Calculated properties

compound; symmetry; case; method; remark; result
a-Si3N4 surface bearing 4.3 NH2 groups and 4.3 NH groups per nm²; -; reaction N-H* + HfCpCl3 → N-HfCl3* + CpH (HfCpCl3 = trichloro(cyclopentadienyl)hafnium), 1.16 nm² supercell; r2SCAN+rVV10; "this method missed its lab check on barriers; its edge-sharing tetrahedra may be unusually reactive; one patch of a glass that a learned potential made; the slab has a lower form"; "Ea from the adsorbed state 1.77 eV; TS energy relative to separated reactants 0.29 eV"
InGaZnO4 quenched into the amorphous state at 270 K ps⁻¹; -; "O atom (bonded to 2 In and 2 Zn; 3.33 Å from the defect) at an O vacancy holding one H (charge -1; as H on metal; the missing O was bonded to 2 In and 2 Ga; nearest metals Ga at 2.1 Å, In at 2.4 Å, Ga at 2.4 Å, In at 2.8 Å and In at 3.2 Å)"; DFT (r2SCAN); "such values missed their lab check; a learned potential made the glass; it may ionize in a larger cell; metals trap two of the electrons, and in HSE06 such forms are almost never as stable as charge +1; includes a lasting rearrangement of the glass"; "¹⁷O quadrupolar coupling constant C_Q -3.24 MHz; asymmetry parameter of the nuclear quadrupole interaction 0.67"
thermal ALD of RuAl on Al-terminated RuAl(100) from Ru3(CO)12, then Al(C2H5)3; -; doses: 10 Pa for 2 s then 100 Pa for 10 s, with 5 s purges; a mean-field microkinetic model on rev-vdW-DF2 (worse than guessing on published processes); "this model missed its lab check; growth from the precursor alone may be false; the model has no sink for the precursor's carbon, so any that stays limits growth; no growth of RuAl, with solid C favoured; that may be false, as this functional puts deposition too far uphill"; "net areal density of Al atoms added per cycle at 100 °C 0.00 atoms/nm²; net areal density of Ru atoms added per cycle at 100 °C 0.00 atoms/nm²"
gas-phase dissociation SiMe2(NHtBu)⁺ → SiMe(NHtBu)⁺ + CH3; -; -; ωB97M-V//ωB97X-D3(BJ); not checked against measurements; dissociation energy at 0 K 4.16 eV
the aqueous cleavage of the Y-O bond of YCl2(H2O)-OY(OH)2(H2O) (a cluster model of Y2O3) by water; -; 3 further explicit waters, in pure water, hydrolysis; ωB97M-V/SMD//B3LYP-D4; "this method missed its lab check; includes the metal's uptake of water; the metal may hold too few waters; forms with a further bridge, which can be much lower, were left out"; "electronic energy of the reactant complex relative to the isolated reactants -154.4 kJ mol⁻¹; ZPE-uncorrected electronic energy of the Y–O scission saddle point relative to the separated-reactant limit -108.9 kJ mol⁻¹; relative electronic energy of the product complex (separated reactants set to zero) -126.5 kJ mol⁻¹"
AlAs; F-43m, No. 216; (110) cleavage, cleaved between atomic layers 2.01 Å apart, each surface terminated by both Al and As; r2SCAN+rVV10 on r2SCAN geometries; not checked against measurements; "ideal work of separation to form two surfaces relaxed with (1×1) periodicity 1.974 J/m²; ideal work of separation W_sep to create two unrelaxed surfaces 3.01 J/m²; maximum traction under rigid separation (estimated at the r2SCAN peak-traction opening) 18.0 GPa"
O at the coincidence boundary between Cu (111) and Ru (0001); -; one solute atom per 0.72 nm², with Ru strained -2.7% and -2.7% to fit a 13:12 surface-cell match at 16.1° rotation; DFT (r2SCAN); "not checked against measurements; an idealized interface, with no sites tried inside the Ru; the conductor would break within itself first"; free-surface segregation energy from an interstitial site in bulk Cu (negative if bound) (solute on the Ru fracture surface) -3.00 eV
amorphous InGaO_x (In/Ga = 3/1); -; "In atom (bonded to 6 O; 2.59 Å from the defect) at interstitial H (charge -1; as a hydroxyl; nearest metals Ga at 2.5 Å, Ga at 2.5 Å, In at 2.5 Å, In at 2.6 Å and In at 2.7 Å)"; DFT (r2SCAN); "not checked against measurements; a learned potential made the glass; metals trap two of the electrons, and in HSE06 such forms are almost never as stable as charge +1; without the cell's charged background, about 0.2 eV higher per unit of positive charge; with the core hole its sign may differ"; "In 1s BE shift (initial state only) vs. mean In BE of the defect-free film 0.03 eV; initial-state In 1s core-level shift (CLS) from the same atom's binding energy in the pristine structure -0.17 eV"
gaseous MoCl4I⁻; -; triplet, anion of: tetrachloroiodomolybdenum; ωB97X-D3(BJ); -; ∠(Cl–Mo–I)_max 180 deg
CaCdGe; P-62m; r2SCAN structure; PBEsol + Boltzmann transport with a constant mean free path; "the same calculation in r2SCAN missed its lab check; a component's sign depends on the scattering that is assumed"; "ordinary Hall coefficient for B ∥ a and ωcτ ≪ 1 at 295 K (RH < 0 for electrons) -45.6 ×10⁻¹⁰ m³/C; normal Hall coefficient at 295 K in a weak magnetic field parallel to c (negative for n-type conduction) -53.3 ×10⁻¹⁰ m³/C; orientationally averaged weak-field ordinary Hall coefficient at 295 K -48.2 ×10⁻¹⁰ m³/C"
tetragonal SnP; -; (110)-oriented single crystal, current direction [1-11], completely diffuse boundary scattering at the surfaces; r2SCAN + a Boltzmann size-effect model; "not checked against measurements; its bulk resistivity comes from a calculation that missed its lab check"; "electrical resistivity at T = 295 K for a square cross-section interconnect line with 5 nm width 142 μΩ-cm; electrical resistivity at T = 295 K for a square cross-section interconnect line with 10 nm width 85.4 μΩ-cm; electrical resistivity at T = 295 K for a square cross-section interconnect line with 20 nm width 57.2 μΩ-cm"
RhAl; Pm-3m, No. 221; O bound to the Rh vacancy, O with 4 Al and 1 Rh neighbors; DFT (r2SCAN); not checked against measurements; "vacancy trapping energy of interstitial oxygen neglecting zero-point energy (positive when trapping is favorable) 2.38 eV; E_bind(O_i–vacancy) incl. ZPE (attraction positive) 2.39 eV"
rock salt AlN with Ti on 4.17% of the cation sites and C on 4.17% of the anion sites; -; stress-free, one quasi-random Al46Ti2C2N46 cell; DFT (r2SCAN); the same calculation in r2SCAN+rVV10 missed its lab check; ΔE relative to wurtzite 323.4 meV per formula unit
gas-phase dissociation GaMe(AsH3) → Ga(AsH3) + CH3; -; -; r2SCAN-D4//ωB97X-D3(BJ); not checked against measurements; BDE at 0 K 2.33 eV
amorphous indium gallium zinc oxide with an atomic ratio of In:Ga:Zn = 2:1:2; -; O atom (neighbours In at 2.09 Å (which has 5 O), In at 2.15 Å (6 O), In at 2.24 Å (6 O)), pristine, quenched model 3, 1 eV broadening, energies calibrated against the measured ZnO peak; r2SCAN with half a core hole; "not checked against measurements; a learned potential made the glass"; "O K-edge absorption cross section at the 1st of 2 peaks 0.74 Mb; maximum cross-section σ_max of O K-edge absorption peak 2 of 2 1.27 Mb"
amorphous InGaO_x (In/Ga = 1/5); -; "O atom (bonded to 1 In and 2 Ga; 3.52 Å from the defect) at an O vacancy (charge +2; the missing O was bonded to 3 Ga; nearest metals Ga at 1.7 Å, Ga at 2.1 Å, Ga at 2.2 Å, Ga at 2.4 Å and Ga at 3.2 Å)"; DFT (r2SCAN); "such values missed their lab check; a learned potential made the glass"; "¹⁷O quadrupolar coupling constant C_Q -5.04 MHz; asymmetry parameter of the nuclear quadrupole interaction 0.77"